DFT results

compound, system, method, remark, result
"Si3Ge:Te (P-4m2, 12.5% of Ge sites, [Te] = 1.5×10²¹ cm⁻³)", "ordered alloy, neutral dopants in a periodic supercell, undoped r2SCAN lattice parameters", r²SCAN, the same calculation in HSE06 missed its lab check, "relative shift in the optical (conductivity) effective mass caused by the spin–orbit interaction (undoped host, rigid-band model, matched electron concentration) 0.0 %"
2H-MoSe2 (space group P63/mmc) with As replacing 2.08% of the Se atoms (6.7×10²⁰ cm⁻³), "bulk layered phase, periodic dopants (q = 0), cell fixed to the undoped r2SCAN+rVV10 lattice", r²SCAN on r²SCAN+rVV10 geometries, the same calculation in HSE06 missed its lab check, "SOC-induced change in optical effective mass (undoped host, rigid bands, same hole concentration) 0.0 %"
heavily doped InP (F-43m) with 3.12% substitution of In by Sn ([Sn] = 6.1×10²⁰ cm⁻³), "periodic doping with neutral atoms, cell held at the pristine r2SCAN+rVV10 size and shape", r²SCAN, the same calculation in HSE06 missed its lab check, "relative shift in the optical (conductivity) effective mass caused by the spin–orbit interaction (undoped host, rigid-band model, matched electron concentration) 1 %"
GaAs (F-43m) with S on 3.7% of the As sites (8.1×10²⁰ cm⁻³), "periodic array of neutral dopants, at the undoped r2SCAN lattice", r²SCAN, the same calculation in HSE06 missed its lab check, "relative shift in the optical (conductivity) effective mass caused by the spin–orbit interaction (undoped host, rigid-band model, matched electron concentration) 0.0 %"
InAs (F-43m) with Te on 3.12% of the As sites (5.6×10²⁰ cm⁻³), "periodic array of neutral dopants, at the undoped r2SCAN+rVV10 lattice", r²SCAN, the same calculation in HSE06 missed its lab check, "relative shift in the optical (conductivity) effective mass caused by the spin–orbit interaction (undoped host, rigid-band model, matched electron concentration) 0.0 %"
2H-phase MoSe2 (P63/mmc) with 12.5% substitution of Re for Mo (dopant density 2.0×10²¹ cm⁻³), "bulk layered phase, periodic dopants (q = 0), cell fixed to the undoped r2SCAN+rVV10 lattice", r²SCAN on r²SCAN+rVV10 geometries, the same calculation in HSE06 missed its lab check, "relative shift in the optical (conductivity) effective mass caused by the spin–orbit interaction (undoped host, rigid-band model, matched electron concentration) 2 %"
"Sn-substituted In2O3 (Ia-3, 6.25% of the In sublattice, dopant concentration 1.9×10²¹ cm⁻³)", "periodic array of neutral dopants, site beside 6 O, at the undoped r2SCAN lattice, site symmetry -3", r²SCAN, "the same calculation in HSE06 missed its lab check; another form is close in energy, and other methods may prefer it", "relative shift in the optical (conductivity) effective mass caused by the spin–orbit interaction (undoped host, rigid-band model, matched electron concentration) 0.0 %"
bulk SiGe (F-43m) in which Sb substitutes for 6.25% of the Ge (N_Sb = 1.5×10²¹ cm⁻³), "ordered alloy, neutral dopants in a periodic supercell, undoped r2SCAN lattice parameters", r²SCAN, the same calculation in HSE06 missed its lab check, "relative shift in the optical (conductivity) effective mass caused by the spin–orbit interaction (undoped host, rigid-band model, matched electron concentration) 0.0 %"
2H-MoSe2 (space group P63/mmc) with Ta replacing 2% of the Mo atoms (3.2×10²⁰ cm⁻³), "bulk layered phase, periodic dopants (q = 0), cell fixed to the undoped r2SCAN+rVV10 lattice", r²SCAN on r²SCAN+rVV10 geometries, the same calculation in HSE06 missed its lab check, "SOC-induced change in optical effective mass (undoped host, rigid bands, same hole concentration) -1 %"
"SnO2 (tetragonal, P42/mnm) with 6.25% W occupancy of the Sn site (1.7×10²¹ cm⁻³)", "periodic dopants in the neutral charge state, lattice vectors of the r2SCAN-relaxed undoped host", r²SCAN, "the same calculation in HSE06 missed its lab check; dopant states pin the Fermi level, so the carrier count is an estimate", "relative shift in the optical (conductivity) effective mass caused by the spin–orbit interaction (undoped host, rigid-band model, matched electron concentration) 0.0 %"
SiGe (F-43m) with B on 6.25% of the Si sites (1.5×10²¹ cm⁻³), "ordered alloy, periodic array of neutral dopants, at the undoped r2SCAN lattice", r²SCAN, the same calculation in HSE06 missed its lab check, "SOC-induced change in optical effective mass (undoped host, rigid bands, same hole concentration) 5 %"
C2/m β-Ga2O3 with 4.17% Ge-for-Ga substitution (1.6×10²¹ dopants per cm³), "periodic array of neutral dopants, site beside 4 O, at the undoped r2SCAN lattice, site symmetry m", r²SCAN, "the same calculation in HSE06 missed its lab check; another form is close in energy, and other methods may prefer it", "relative shift in the optical (conductivity) effective mass caused by the spin–orbit interaction (undoped host, rigid-band model, matched electron concentration) 0.0 %"
2H-WS2 (space group P63/mmc) with Nb replacing 2% of the W atoms (3.7×10²⁰ cm⁻³), "bulk layered phase, periodic dopants (q = 0), cell fixed to the undoped r2SCAN+rVV10 lattice", r²SCAN on r²SCAN+rVV10 geometries, the same calculation in HSE06 missed its lab check, "SOC-induced change in optical effective mass (undoped host, rigid bands, same hole concentration) 0.0 %"
heavily Sb-doped In2O3 (Ia-3) with 3.12% substitution on the In sublattice (9.5×10²⁰ cm⁻³), "periodic array of neutral dopants, site beside 6 O, at the undoped r2SCAN lattice, site symmetry -3", r²SCAN, "the same calculation in HSE06 missed its lab check; another form is close in energy, and other methods may prefer it", "relative shift in the optical (conductivity) effective mass caused by the spin–orbit interaction (undoped host, rigid-band model, matched electron concentration) 0.0 %"
Si (Fd-3m) with Sb on 1.85% of the Si sites (9.2×10²⁰ cm⁻³), "periodic array of neutral dopants, at the undoped r2SCAN lattice", r²SCAN, the same calculation in HSE06 missed its lab check, "relative shift in the optical (conductivity) effective mass caused by the spin–orbit interaction (undoped host, rigid-band model, matched electron concentration) 0.0 %"
3C-SiC (space group F-43m) with 0.926% of the Si atoms replaced by As (4.5×10²⁰ cm⁻³), "periodic dopants in the neutral charge state, lattice vectors of the r2SCAN-relaxed undoped host", r²SCAN, the same calculation in HSE06 missed its lab check, "relative shift in the optical (conductivity) effective mass caused by the spin–orbit interaction (undoped host, rigid-band model, matched electron concentration) 0.0 %"
2H-phase WS2 (P63/mmc) with 12.5% substitution of Nb for W (dopant density 2.3×10²¹ cm⁻³), "bulk layered phase, periodic dopants (q = 0), cell fixed to the undoped r2SCAN+rVV10 lattice", r²SCAN on r²SCAN+rVV10 geometries, the same calculation in HSE06 missed its lab check, "SOC-induced change in optical effective mass (undoped host, rigid bands, same hole concentration) 0.0 %"
Si (Fd-3m) with Al on 1.56% of the Si sites (7.7×10²⁰ cm⁻³), "periodic array of neutral dopants, at the undoped r2SCAN lattice", r²SCAN, the same calculation in HSE06 missed its lab check, "SOC-induced change in optical effective mass (undoped host, rigid bands, same hole concentration) 2 %"
β-Ga2O3 (C2/m) with Hf on 4.17% of the Ga sites (1.6×10²¹ cm⁻³), "periodic array of neutral dopants, site beside 6 O, at the undoped r2SCAN lattice, site symmetry m", r²SCAN, the same calculation in HSE06 missed its lab check, "relative shift in the optical (conductivity) effective mass caused by the spin–orbit interaction (undoped host, rigid-band model, matched electron concentration) 0.0 %"
"Zn-substituted GaN (P63mc, Ga-site dopant fraction 2.78%, dopant concentration 1.2×10²¹ cm⁻³)", "periodic dopants in the neutral charge state, lattice vectors of the r2SCAN-relaxed undoped host", r²SCAN, the same calculation in HSE06 missed its lab check, "SOC-induced change in optical effective mass (undoped host, rigid bands, same hole concentration) 0.0 %"
ZnO (P63mc) with Hf on 2.08% of the Zn sites (8.8×10²⁰ cm⁻³), "periodic array of neutral dopants, at the undoped r2SCAN lattice", r²SCAN, the same calculation in HSE06 missed its lab check, "relative shift in the optical (conductivity) effective mass caused by the spin–orbit interaction (undoped host, rigid-band model, matched electron concentration) 0.0 %"
"hexagonal SiC (4H, P6₃mc) with 1.0×10²¹ B atoms/cm³ occupying 2.08% of the C positions", "periodic array of neutral dopants, site beside 4 Si (quasi-cubic), at the undoped r2SCAN lattice, site symmetry 3m", r²SCAN, "the same calculation in HSE06 missed its lab check; another form is close in energy, and other methods may prefer it", "SOC-induced change in optical effective mass (undoped host, rigid bands, same hole concentration) 0.0 %"
heavily doped GaAs (F-43m) with 1.56% substitution of Ga by Sn ([Sn] = 3.4×10²⁰ cm⁻³), "periodic dopants in the neutral charge state, lattice vectors of the r2SCAN-relaxed undoped host", r²SCAN, the same calculation in HSE06 missed its lab check, "relative shift in the optical (conductivity) effective mass caused by the spin–orbit interaction (undoped host, rigid-band model, matched electron concentration) 1 %"
"Si3Ge:Ga (P-4m2, 12.5% of Ge sites, [Ga] = 1.5×10²¹ cm⁻³)", "ordered alloy, neutral dopants in a periodic supercell, undoped r2SCAN lattice parameters", r²SCAN, the same calculation in HSE06 missed its lab check, "SOC-induced change in optical effective mass (undoped host, rigid bands, same hole concentration) 2 %"
Si3Ge in the P-4m2 structure with 2.08% substitution of Ge by Te (2.5×10²⁰ cm⁻³), "ordered alloy, neutral dopants in a periodic supercell, undoped r2SCAN lattice parameters", r²SCAN, the same calculation in HSE06 missed its lab check, "relative shift in the optical (conductivity) effective mass caused by the spin–orbit interaction (undoped host, rigid-band model, matched electron concentration) 0.0 %"
GaN:Mg (P6₃mc) with [Mg] = 6.1×10²⁰ cm⁻³ (1.39% of Ga sites), "periodic dopants in the neutral charge state, lattice vectors of the r2SCAN-relaxed undoped host", r²SCAN, the same calculation in HSE06 missed its lab check, "SOC-induced change in optical effective mass (undoped host, rigid bands, same hole concentration) 0.0 %"
"Ge-substituted GaN (P63mc, Ga-site dopant fraction 2.78%, dopant concentration 1.2×10²¹ cm⁻³)", "periodic dopants in the neutral charge state, lattice vectors of the r2SCAN-relaxed undoped host", r²SCAN, the same calculation in HSE06 missed its lab check, "relative shift in the optical (conductivity) effective mass caused by the spin–orbit interaction (undoped host, rigid-band model, matched electron concentration) 0.0 %"
3C-SiC (space group F-43m) with 0.926% of the C atoms replaced by Bi (4.5×10²⁰ cm⁻³), "periodic dopants in the neutral charge state, lattice vectors of the r2SCAN-relaxed undoped host", r²SCAN, the same calculation in HSE06 missed its lab check, "relative shift in the optical (conductivity) effective mass caused by the spin–orbit interaction (undoped host, rigid-band model, matched electron concentration) 0.0 %"
2H-phase WSe2 (P63/mmc) with 6.25% substitution of P for Se (dopant density 2.0×10²¹ cm⁻³), "bulk layered phase, periodic dopants (q = 0), cell fixed to the undoped r2SCAN+rVV10 lattice", r²SCAN on r²SCAN+rVV10 geometries, the same calculation in HSE06 missed its lab check, "SOC-induced change in optical effective mass (undoped host, rigid bands, same hole concentration) 9 %"
"Cl-substituted In2O3 (Ia-3, 4.17% of the O sublattice, dopant concentration 1.9×10²¹ cm⁻³)", "periodic dopants in the neutral charge state, lattice vectors of the r2SCAN-relaxed undoped host", r²SCAN, the same calculation in HSE06 missed its lab check, "relative shift in the optical (conductivity) effective mass caused by the spin–orbit interaction (undoped host, rigid-band model, matched electron concentration) 0.0 %"
"As-doped Ge (Fd-3m, 8.1×10²⁰ cm⁻³, 1.85 at.% substitutional As)", "periodic array of neutral dopants, at the undoped r2SCAN lattice, conduction band edge taken at L", r²SCAN, the same calculation in HSE06 missed its lab check, "relative shift in the optical (conductivity) effective mass caused by the spin–orbit interaction (undoped host, rigid-band model, matched electron concentration) 0.0 %"
Si3Ge in the P-4m2 structure with 2.08% substitution of Ge by Sb (2.5×10²⁰ cm⁻³), "ordered alloy, neutral dopants in a periodic supercell, undoped r2SCAN lattice parameters", r²SCAN, the same calculation in HSE06 missed its lab check, "relative shift in the optical (conductivity) effective mass caused by the spin–orbit interaction (undoped host, rigid-band model, matched electron concentration) 0.0 %"